First-principles data

Crystal & Symmetry & Case & Method & VBM depth below vacuum [eV] \\
\hline
(112̄0)-oriented SnSi₅ surface & P3m1 & H-passivated thin film, t = 4.0 Å & PBEsol & 5.05 \\
Ge₂Al₂Se₅ & P3̄m1 & 2D slab, 1 layer thick & rVV10 & 5.48 \\
(010)-oriented Sn₂CdSeTe₂ surface & P2₁/m & 6.6-Å-thick slab & PBE & 4.84 \\
(001)-oriented cubic CsO₄Cl surface & F4̄3m & 8.1-Å-thick slab & PBE & 7.06 \\